InV₂O₄ (Fd3̄m, cubic); LDA (remark: not the ground state); density of states within about 0.4 eV of the Fermi energy 0.864 states/eV per atom; spin polarization near the Fermi level 60.54 %
Hf₃Mn₃YGe₆ (P6mm, hexagonal); r2SCAN (remark: doubtful: it relaxed to a cell whose proportions differ from the given one's by over 8%); density of states within about 0.4 eV of the Fermi energy 0.499 states/eV per atom; spin polarization near the Fermi level -3.92 %; largest single-site spin moment (m_max) 3.618 Bohr magnetons
W₅GeSi₉ (Fmm2, orthorhombic), (001) in-plane biaxial strain of -3%, no out-of-plane cell relaxation; PBE; density of states within about 0.4 eV of the Fermi energy 0.147 states/eV per atom; energy relative to the unstrained structure 44.67 meV per atom; average of the two in-plane principal stresses (tension taken as positive) -18.22 GPa
Co₄NbTa (R3̄m, rhombohedral), +3% isotropic strain within the (0001) plane; AM05; density of states within about 0.4 eV of the Fermi energy 1.532 states/eV per atom; spin polarization near the Fermi level -9.73 %; largest single-site spin moment (m_max) 0.517 Bohr magnetons
NiCoMo₂P₂ (P6̄2m, hexagonal), -0.5% isotropic strain within the (0001) plane; PBE; density of states within about 0.4 eV of the Fermi energy 0.613 states/eV per atom; energy relative to the unstrained structure 0.905 meV per atom; average of the two in-plane principal stresses (tension taken as positive) -2.250 GPa
ReMoS₂Te₂ (Imm2, orthorhombic), -1% isotropic strain within the (010) plane; r2SCAN; density of states within about 0.4 eV of the Fermi energy 0.363 states/eV per atom; energy relative to the unstrained structure 1.889 meV per atom; average of the two in-plane principal stresses (tension taken as positive) -1.382 GPa
Co₉S₈ (Fm3̄m, cubic), +2.25% isotropic strain within the (001) plane; PBE; density of states within about 0.4 eV of the Fermi energy 0.505 states/eV per atom; energy relative to the unstrained structure 9.515 meV per atom; average of the two in-plane principal stresses (tension taken as positive) 4.773 GPa
Al₆InN₅As₂ (Imm2, orthorhombic); PBEsol; density of states within about 0.4 eV of the Fermi energy 0.176 states/eV per atom
Cr₂CuS₄ (Fd3̄m, cubic); PBE; density of states within about 0.4 eV of the Fermi energy 0.407 states/eV per atom; spin polarization near the Fermi level 81.28 %; largest single-site spin moment (m_max) 2.712 Bohr magnetons
Ni₃CoSi₂ (P2₁/m, monoclinic), +2.4% isotropic strain within the (001) plane; LDA; density of states within about 0.4 eV of the Fermi energy 0.516 states/eV per atom; energy relative to the unstrained structure 12.94 meV per atom; average of the two in-plane principal stresses (tension taken as positive) 7.997 GPa
Nb₂ZrHfO₈ (P4̄m2, tetragonal), +3% isotropic strain within the (001) plane; PBEsol (remark: doubtful); density of states within about 0.4 eV of the Fermi energy 0.498 states/eV per atom
Co₆LiP₄ (P6̄m2, hexagonal); WC; density of states within about 0.4 eV of the Fermi energy 0.592 states/eV per atom
RuNi3Si8 (Cmmm), -0.5% biaxial strain in the (001) plane; PBEsol; density of states within about 0.4 eV of the Fermi energy 0.237 states/eV per atom; energy relative to the unstrained structure 0.547 meV per atom; average of the two in-plane principal stresses (tension taken as positive) -1.371 GPa
Ru₂SnPb₃O₉ (P4/mmm, tetragonal), -2% isotropic strain within the (100) plane; PBEsol; density of states within about 0.4 eV of the Fermi energy 0.394 states/eV per atom; spin polarization near the Fermi level -8.90 %; largest single-site spin moment (m_max) 0.815 Bohr magnetons; energy relative to the unstrained structure 10.29 meV per atom; average of the two in-plane principal stresses (tension taken as positive) -6.811 GPa
W2Mo5N7 (P-6m2); LAK; density of states within about 0.4 eV of the Fermi energy 0.553 states/eV per atom
Nb3Si4C5Ge2 (Cm); PBEsol; density of states within about 0.4 eV of the Fermi energy 0.296 states/eV per atom
GeBiGa₃Te₇ (P3m1, trigonal); rVV10; density of states within about 0.4 eV of the Fermi energy 0.458 states/eV per atom
Au₂Ag (Cmmm, orthorhombic); PBE+D3(BJ); density of states within about 0.4 eV of the Fermi energy 0.263 states/eV per atom
VTa2NbS8 (Pmmm), -1% biaxial strain in the (001) plane; PBEsol; density of states within about 0.4 eV of the Fermi energy 0.557 states/eV per atom; spin polarization near the Fermi level 11.30 %; largest single-site spin moment (m_max) 0.593 Bohr magnetons; energy relative to the unstrained structure 3.681 meV per atom; average of the two in-plane principal stresses (tension taken as positive) -2.968 GPa
Nb₅Si₃ (I4/mcm, tetragonal), +2% isotropic strain within the (001) plane; PBEsol; density of states within about 0.4 eV of the Fermi energy 0.446 states/eV per atom; energy relative to the unstrained structure 15.53 meV per atom; average of the two in-plane principal stresses (tension taken as positive) 7.771 GPa
GaAuScY (F4̄3m, cubic); TPSS; density of states within about 0.4 eV of the Fermi energy 0.779 states/eV per atom
HgAu₅ (P3m1, trigonal); PBEsol; density of states within about 0.4 eV of the Fermi energy 0.302 states/eV per atom
NbTiHf₂N₄ (Pmn2₁, orthorhombic); rSCAN; density of states within about 0.4 eV of the Fermi energy 0.342 states/eV per atom
TiZr₃Hf₂N₆ (Cm, monoclinic), +1.5% isotropic strain within the (001) plane; PBEsol; density of states within about 0.4 eV of the Fermi energy 0.356 states/eV per atom; energy relative to the unstrained structure 8.386 meV per atom; average of the two in-plane principal stresses (tension taken as positive) 7.908 GPa
Ti₂W₂C₃Si (P3̄m1, trigonal), +3.6% [112̄0]/[11̄00] shear strain; PW91; density of states within about 0.4 eV of the Fermi energy 0.397 states/eV per atom
Zn₅Ag₅Sr₂ (P6mm, hexagonal); PBE (remark: doubtful); density of states within about 0.4 eV of the Fermi energy 0.485 states/eV per atom
TaGa (Pmmn, orthorhombic), same cell size and shape as TiTa; PBEsol; density of states within about 0.4 eV of the Fermi energy 0.676 states/eV per atom
B2NP (P3m1); LAK; density of states within about 0.4 eV of the Fermi energy 0.218 states/eV per atom
CoIr₇Ti₄ (C2/m, monoclinic); RPBE; density of states within about 0.4 eV of the Fermi energy 1.240 states/eV per atom
La2Ag3Au3Al4 (Amm2); vdW-DF-C09; density of states within about 0.4 eV of the Fermi energy 0.425 states/eV per atom
Ir₃Mn₃La₂Ge₄ (P2/m, monoclinic), -1.5% isotropic strain within the (001) plane; PBE; density of states within about 0.4 eV of the Fermi energy 0.568 states/eV per atom; spin polarization near the Fermi level -41.62 %; largest single-site spin moment (m_max) 2.916 Bohr magnetons
Co2SiO4 (Fd-3m), -3% biaxial strain in the (001) plane; LDA (remark: doubtful: the average over energy may be far from the value at the Fermi level itself, and can even change the other way); density of states within about 0.4 eV of the Fermi energy 0.556 states/eV per atom